Calculated properties

| Formula | Case | Method | Remark | Change in specific resistance relative to the clean grain boundary [fΩ m²] | Area-normalized resistance [fΩ m²] | Average probability of electron reflection [%] | Landauer G/A [×10¹⁵ S/m²] |
|---|---|---|---|---|---|---|---|
| H-decorated Σ3(110) twist GB in bcc-Mo | interstitial, 1.19 solute atoms per nm² | r²SCAN + Landauer transport | this method missed its lab check on pure metals' clean boundaries; may not be converged | 0.015 | 0.775 | 47.3 | 0.6099 |